We ran r²SCAN on ThNi4Zn (#216) and found that its volume is 14.1 Å³/atom.